P at the Σ13 (510)[001] symmetric tilt grain boundary in fcc Cu, substituting on the most compressed Cu site, one solute atom per 0.98 nm²
functional: r²SCAN
remark: this method missed its lab check
segregation energy from a substitutional site in bulk Cu (negative if bound): -0.67 eV

N in-diffusion at Ni/Si-terminated NiSi(010), axes b < a < c, the most weakly bound atom of an adsorbed layer of 10.4 N atoms/nm² (6 per cell), with the others left on the surface, from its most stable site up to 2.15 Å deep to that 2.15 to 4.3 Å deep
functional: RPBE on rescaled rev-vdW-DF2 geometries
remark: not checked against measurements; a host atom moved far off its site; metastable, as a structure with a displaced host atom lies lower; a whole plane shifted sideways, so it may depend on the slab's size; not the effective barrier, as the route passes a lower minimum that would trap the atom
energy of the saddle point relative to the starting site (without zero-point energy): 1.54 eV

amorphous In2O3, In atom (bonded to 5 O; 2.94 Å from the defect) at an O vacancy (charge 0; the missing O was bonded to 4 In; nearest metals In at 1.8 Å, In at 1.9 Å, In at 2.2 Å, In at 2.9 Å and In at 3.5 Å)
functional: HSE06 on r²SCAN geometries
remark: such values missed their lab check, which had only other elements; a learned potential made the glass; it may ionize in a larger cell
quadrupole coupling C_Q of ¹¹⁵In: -416 MHz

amorphous indium-zinc oxide (1:2 In:Zn), H atom (of a hydroxyl; nearest O at 0.966 and 2.50 Å; its O has Zn at 2.05 Å (which has 5 O), In at 2.17 Å (6 O), Zn at 2.38 Å (5 O)) at interstitial H (charge -1; as a hydroxyl; nearest metals Zn at 2.5 Å, In at 2.8 Å, Zn at 2.9 Å, Zn at 3.1 Å and In at 3.1 Å)
functional: r²SCAN
remark: such values missed their lab check, which had only other elements; a learned potential made the glass; it may ionize in a larger cell; metals trap two of the electrons, and in HSE06 such forms are almost never as stable as charge +1
quadrupole coupling C_Q of ²H: 0.302 MHz
field-gradient asymmetry η: 0.02

GaN, Nb atom occupying a Ga lattice site, charge +1, spin 1/2, about C1 symmetry, nucleus: Ga with 4 N at 1.93 to 1.96 Å, 3.28 Å from the atom with the most spin, the higher in isotropic coupling's size of 2 such
functional: r²SCAN on HSE06 geometries
quadrupole coupling eQVzz/h of ⁶⁹Ga: 10.1 MHz
net spin on the atom (in its Voronoi cell): 0.012 electrons

anatase TiO2, F atom occupying an O lattice site adjacent to a N atom occupying an O lattice site, charge +1, spin 1/2, about Cs symmetry, nucleus: O with 3 Ti at 1.91 to 2.00 Å, 2.75 Å from the atom with the most spin, mean of 2 alike
functional: PBEsol on HSE06 geometries
remark: this charge is never the stable one
isotropic ¹⁷O hyperfine coupling a: -9.47 MHz
axial ¹⁷O hyperfine coupling b (A∥ = a + 2b): -7.57 MHz
quadrupole coupling eQVzz/h of ¹⁷O: 0.78 MHz
net spin on the atom (in its Voronoi cell): 0.049 electrons

β-Si3N4(0001) with 6.0 F and 6.0 NH per nm², ligand transfer F* + SiCl(CH3)3 → Cl* + SiF(CH3)3, which hands Cl to a top Si atom (originally bonded to 3 N and 1 F), 1.50 nm² cell
functional: r²SCAN+rVV10
length of the new Cl-Si bond in the product: 2.07 Å

decomposition of surface-bound MoO2I to surface-bound MoOI and O on Mo(110) already carrying 6.2 O adatoms per nm², 1.12 nm² cell
functional: harmonic transition-state theory on optB88-vdW//rev-vdW-DF2
remark: the same calculation in rev-vdW-DF2 missed its lab check on clean surfaces' barriers; the layer rearranges into a higher form than its reference, and a lower one may exist
log10 of the forward rate constant in s⁻¹ (200 °C): 8.3
log10 of the forward rate constant in s⁻¹ (300 °C): 9.1
log10 of the forward rate constant in s⁻¹ (400 °C): 9.7

ordered Ga0.75Al0.25P (space group P-43m), Cr atom occupying an Al lattice site, an ordered alloy
functional: DD-RSH-CAM
remark: this method missed its lab check
highest stable charge: 1 e
lowest stable charge: -1 e

α-Al2O3 (space group R-3c), Ta interstitial defect, in its lowest form at each charge
functional: DD-r²SCAN
remark: the same atoms are lower as another defect; a doubtful state; not checked against measurements
transition level above valence band (+4/+3): 5.09 eV
pressure coefficient of the transition level's height above the valence band (+4/+3): 3 meV/GPa
pressure coefficient of the transition level's depth below the conduction band (+4/+3): 47 meV/GPa

amorphous In-Ga-Zn oxide (In:Ga:Zn = 3:1:1), O atom (bonded to 1 In, 1 Ga and 1 Zn; 3.24 Å from the defect) at an O vacancy with one H 3.9 Å away (charge -1; as H on metal; the missing O was bonded to 2 In and 1 Zn; the metals nearest to the vacant site are Ga at 1.1 Å, Zn at 1.8 Å, Zn at 2.0 Å, In at 3.3 Å and Zn at 3.4 Å)
functional: r²SCAN
remark: such values missed their lab check; a learned potential made the glass; it may ionize in a larger cell; metals trap two of the electrons, and in HSE06 such forms are almost never as stable as charge +1
quadrupole coupling C_Q of ¹⁷O: 4.84 MHz
field-gradient asymmetry η: 0.52

amorphous In-Ga-Zn oxide (In:Ga:Zn = 2:1:3), Zn atom (neighbours O at 1.99, 2.01 and 2.07 Å; H at 1.66 Å; nearest metal Zn at 2.88 Å; 1.66 Å from the defect) at interstitial H (charge -1; as H on metal; nearest metals Zn at 1.7 Å, Zn at 1.7 Å, Zn at 2.6 Å, Zn at 2.7 Å and Zn at 3.0 Å)
functional: LAK on r²SCAN geometries
remark: such values missed their lab check; a learned potential made the glass; usually not the lowest form at this charge; includes a lasting rearrangement of the glass
quadrupole coupling C_Q of ⁶⁷Zn: 20.6 MHz
field-gradient asymmetry η: 0.24